First-principles data

At the DFT (r2SCAN) level, monoclinic Li5SbO5 [C2/m] shows a calculated band gap of 3.91 eV.
According to PW91, PtPb3Se3Te [P4/mmm] (remark: doubtful: it includes the strain energy of another functional's geometry) has a formation energy of -0.22 eV/atom.
At the revTPSS level, hexagonal TaNbC2 [P-6] shows a density of states within about 0.4 eV of the Fermi level of 0.526 states/eV per atom.
According to DFT-LDA, LiSc [P4/nmm] (P4/nmm order with 17% unlike pairs) (remark: doubtful: it includes the strain energy of another functional's geometry) has a formation energy of 0.08 eV/atom.
At the r2SCAN+rVV10 level, WMo3Te8 [Imm2] (remark: doubtful: it includes the strain energy of another functional's geometry) shows a formation energy of -0.25 eV/atom.
At the DFT (PBE) level, rhombohedral Li7NbO6 [R3] (under biaxial strain of -1% in the (0001) plane) shows a hole mass (harmonic mean over directions) of 1.201 m_e.
At the PBE+D3(BJ) level, trigonal SnSSe [P-3m1] ((0001)-plane biaxial strain: +1.5%, cell clamped out of plane) shows a hole mass (harmonic mean over directions) of 0.665 m_e, an energy relative to the unstrained cell of 4.691 meV/atom and a mean in-plane stress, positive in tension of 2.015 GPa.
According to DFT (PBEsol), cubic MgZn3Se4 [Pm-3m] has a volume of 18.7 Å³/atom.